[HSE06] Heusler MnIr2Al (No. 225): lowest optical phonon at the zone centre (negative if imaginary) = 160.3 cm⁻¹